Calculated properties

1. hexagonal Mo2 Re1 S8 V1 in No. 187: DFT (LDA) DOS near E$_{F}$ (about ±0.4 eV) 0.435 states/eV per atom, maximum local spin moment 0.000 Bohr magnetons, spin polarization around the Fermi energy 0.58 %
2. orthorhombic C1 N1 Zr2 in No. 69: LDA (VWN) DOS near E$_{F}$ (about ±0.4 eV) 0.236 states/eV per atom
3. orthorhombic O9 S1 Te2 in No. 65, pressure: 4 GPa: DFT (PBEsol) DOS near E$_{F}$ (about ±0.4 eV) 0.233 states/eV per atom
4. monoclinic Ag1 In2 Ni1 in No. 10: revTPSS DOS near E$_{F}$ (about ±0.4 eV) 0.377 states/eV per atom
5. orthorhombic Cr1 O6 Te1 in No. 31: rev-vdW-DF2 DOS near E$_{F}$ (about ±0.4 eV) 0.332 states/eV per atom
6. trigonal Pt1 Se1 Te1 in No. 156, P3m1 atomic arrangement with 75% mixed pairs: r²SCAN+rVV10 DOS near E$_{F}$ (about ±0.4 eV) 0.310 states/eV per atom
7. ZrNb4VN6 in P3m1, at 12 GPa: DFT (r2SCAN) DOS near E$_{F}$ (about ±0.4 eV) 0.490 states/eV per atom
8. rhombohedral C7 Hf1 Ta4 W2 in No. 160, +1.5% equibiaxial strain in (0001): DFT (r2SCAN) DOS near E$_{F}$ (about ±0.4 eV) 0.321 states/eV per atom, strain-induced change in total energy 8.282 meV per atom, average in-plane stress (tensile positive) 7.710 GPa
9. trigonal C6 Si1 Ta5 in No. 157: AM05 DOS near E$_{F}$ (about ±0.4 eV) 0.351 states/eV per atom
10. orthorhombic Mo1 Se4 Ti1 in No. 74: DFT (r2SCAN) DOS near E$_{F}$ (about ±0.4 eV) 0.591 states/eV per atom
11. orthorhombic Al2 B4 N5 P1 in No. 38: revPBE DOS near E$_{F}$ (about ±0.4 eV) 0.126 states/eV per atom
12. orthorhombic Si11 Sn1 in No. 21, pressure: 12 GPa: DFT (r2SCAN) DOS near E$_{F}$ (about ±0.4 eV) 0.324 states/eV per atom
13. tetragonal B4 Lu1 in No. 127: DFT (r2SCAN) DOS near E$_{F}$ (about ±0.4 eV) 0.100 states/eV per atom
14. Fe5B2Si in I4/mcm, -0.75% uniaxial strain along [001]: DFT (PBE) DOS near E$_{F}$ (about ±0.4 eV) 0.847 states/eV per atom, spin polarization around the Fermi energy -39.98 %, maximum local spin moment 2.128 Bohr magnetons, strain-induced change in total energy 0.436 meV per atom, uniaxial stress (tension positive) -1.595 GPa
15. hexagonal Mn4 Sc1 Ta1 in No. 187, +2.4% equibiaxial strain in (0001): r²SCAN+rVV10 DOS near E$_{F}$ (about ±0.4 eV) 1.228 states/eV per atom
16. HgBa2Ca2Cu3O8 in P4/mmm, +1% biaxial strain in the (001) plane, other dimensions held: DFT (PBE) (remark: doubtful: the average over energy may be far from the value at the Fermi level itself, and can even change the other way) DOS near E$_{F}$ (about ±0.4 eV) 0.160 states/eV per atom